1. Mg2Ni3Ga in R-3m: r2SCAN meta-GGA ΔH_f -0.33 eV per atom
2. orthorhombic CaMn2B6 in #71: r2SCAN meta-GGA DOS at the Fermi level 0.22 per eV per atom
3. orthorhombic LaMg2Al10 in #69: r2SCAN meta-GGA electron occupation of the 5d subshell per lanthanum atom 2.4, occupied La 5d band center relative to the Fermi level -2.52 eV, electron occupation of the 4f subshell per lanthanum atom 0.2, occupied La 4f band center relative to the Fermi level -1.03 eV, electron occupation of the 3p subshell per aluminum atom 2.2, occupied Al 3p band center relative to the Fermi level -3.84 eV
4. monoclinic FrVTe2 in #15: HSE06 hybrid DFT theoretical direct band gap 0.80 eV, theoretical electronic band gap E_g with SOC included 0.62 eV
5. monoclinic Li2MnF5 in #15: r²SCAN+U energy separation to the next valence band of the same spin 0.00 eV
6. monoclinic K2MgZn2Se4 in #12: HSE06 hybrid DFT theoretical VBM–CBM gap 2.95 eV
7. triclinic HgC12N6H8Br2 in #2: r²SCAN+rVV10 V_zz(Br) 40.4 ×10²¹ V/m², EFG asymmetry parameter η at the Br site 0.09, Br quadrupolar coupling constant C_Q (absolute value) 302 MHz, maximum bromine nuclear quadrupole resonance (NQR) frequency 151 MHz
8. Ba3ZnSb2O9 in P63/mmc: r2SCAN meta-GGA bulk elastic modulus 115 GPa